First-principles data

Within WC, RbKNaLiTe2 (space group Pmm2) (remark: doubtful: it includes the strain energy of another functional's geometry) is found to have a ΔE_mix vs. P-4m2 K2NaLiTe2 and P-4m2 Rb2NaLiTe2 of 2.666 meV/atom.